Ge5SSe3Te [R3m] by HSE06 → theoretical smallest direct gap 0.539 eV